| formula | case | theory | remark | result |
|---|---|---|---|---|
| Si(111):H | reaction BCl3(g) + H* → BCl2* + HCl(g) (exchange with a surface group; the two bonds swap partners) at a surface Si atom, cell area 1.15 nm² | transition-state theory on HSE06-D3(BJ)//r2SCAN+rVV10 with a ωB97M-V cluster correction | not checked against measurements | log10(r/s⁻¹) per free site from the gas at 1 Torr and 400 °C -9.7; log10(r/s⁻¹) per free site from the gas at 1 Torr and 600 °C -6.9; log10(r/s⁻¹) per free site from the gas at 1 Torr and 800 °C -5.1; log10(r/s⁻¹) per free site from the gas at 1 Torr and 1000 °C -3.8; log10(k/s⁻¹) from the adsorbed state at 400 °C -1.3; log10(k/s⁻¹) from the adsorbed state at 600 °C 1.8 |
| Si0.5Ge0.5(100)-(2×1), with one F on each dimer atom | etch step F2(g) → F (on a further Ge and a further Ge) + F (on its neighbour Si), with the surface's Ge-Ge parted (the first reaction of F2 near the Ge-Si back bond of (*Si)2GeF2; once the site has reacted with 1 F2), starting geometry around one Ge atom: Ge-F bonds of 1.72 and 1.77 Å, Ge-Si bonds of 2.39 and 2.40 Å, in a cell of 1.22 nm² | transition-state theory on rev-vdW-DF2//r2SCAN+rVV10 | r2SCAN+rVV10 missed its lab check on barriers; another bond may react more easily; one random arrangement of the alloy; the saddle may be that of another motion | log10(rate/s⁻¹) per free site, from the gas at 1 Torr and 25 °C 4.3; log10(rate/s⁻¹) per free site, from the gas at 1 Torr and 250 °C 3.8; log10(rate/s⁻¹) per free site, from the gas at 1 Torr and 600 °C 3.7 |
| a-SiO2 with 4.1 Si-CH3 groups/nm² | etch step (*O)3Si(CH3) + H2O(g) → (*O)3Si(OH) + CH4(g) (H2O replacing CH3), reaction site: Si, initial bonds to O: 1.62, 1.64 and 1.67 Å, to C: 1.85 Å, bond broken: 1.85 Å, cell area: 1.45 nm² | transition-state theory on rev-vdW-DF2//r2SCAN+rVV10 | r2SCAN+rVV10 missed its lab check on barriers; may include the release of crowding strain; one patch of a glass that a learned potential made; one site of one small amorphous model | log10(r/s⁻¹) for barrier crossing per vacant site from the gas at 1 Torr and 25 °C -25.4; log10(r/s⁻¹) for barrier crossing per vacant site from the gas at 1 Torr and 250 °C -13.7; log10(r/s⁻¹) for barrier crossing per vacant site from the gas at 1 Torr and 600 °C -7.3; log10(k/s⁻¹) for barrier crossing from the adsorbed state at 25 °C -20.8; log10(k/s⁻¹) for barrier crossing from the adsorbed state at 250 °C -7.3; log10(k/s⁻¹) for barrier crossing from the adsorbed state at 600 °C -0.1 |
| Ge(111) with a monolayer of H (one on each outermost Ge atom) | etch step (*Ge)SiHF2 + HF(g) → *GeH + SiHF3(g) (HF breaking the last Si-Ge back bond), cell area 1.25 nm² | transition-state theory on RPBE//r2SCAN+rVV10 | r2SCAN+rVV10 missed its lab check on barriers | log10(r/s⁻¹) for barrier crossing per vacant site from the gas at 1 Torr and 25 °C -19.9; log10(r/s⁻¹) for barrier crossing per vacant site from the gas at 1 Torr and 250 °C -10.3; log10(r/s⁻¹) for barrier crossing per vacant site from the gas at 1 Torr and 600 °C -5.0 |